r²SCAN run on CdZn3Se2Te2(010) surface (#8), 10.5 Å film finished: surface energy σ = 0.28 J/m^2
HSE06 run on Sc2AsS(11-20) surface (#166), 9.3 Å film (remark: doubtful: it includes the strain energy of another functional's geometry) finished: surface energy σ = 1.21 J/m^2